DFT results

Calculations on a neutral Al-on-Pt antisite defect in AlPt₂Y (R-3m) (32-atom cell, from the pure elements) with MACE-MPA-0 (machine-learned potential) (remark: doubtful: the cell, or its vacuum, may be too small for this result) yield a formation energy of 1.02 eV.
Calculations on a neutral Pd monovacancy in Pd₄Mo (I4/m) (30-atom cell) with DFT-PBEsol yield a density of states within about 0.4 eV of the Fermi level of 0.791 states/eV per atom.
Calculations on Ru10CuRh5Pt4 (Cm) (middle pair) with PET-OMat-S (machine-learned potential) yield an interaction energy of the pair (negative for attraction) of 0.013 eV.
Calculations on a CuScY(101) slab (P4/nmm) (11.1 Å film) with DFT-r2SCAN yield a density of states within about 0.2 eV of the Fermi level of 1.049 states/eV per atom.
With DFT-PBEsol, we obtain for a Ru₂SrGe₂(100) slab (I4/mmm) (4.3 Å film) a density of states within about 0.2 eV of the Fermi level of 1.052 states/eV per atom.
With DFT-r2SCAN, we obtain for a neutral Be-on-As antisite defect in BeK₄As₂ (R-3m) (49-atom cell) a mean outward shift of the defect site's first shell of neighbours of 0.026 Å and a largest shift of a host atom of 0.090 Å.
With rMS-RPBEl, we obtain for an ordered Hg₀.₆Zn₀.₄Te(100) slab (I-4m2) (8.9 Å film) an ionization potential of 4.87 eV.
Calculations on a neutral native Rh interstitial in Rh₂SrP₂ (P3₂21) (30-atom cell) with DFT-HSE06 yield a calculated gap between filled and empty levels of 0.000 eV.